formula & symmetry & case & theory & E_strain [meV atom⁻¹] & uniaxial tensile stress (negative in compression) [GPa] \\
\hline
GaBAs₂ & P4̄m2 & -3.6% uniaxial strain along [110] & PBE & 8.693 & -4.034 \\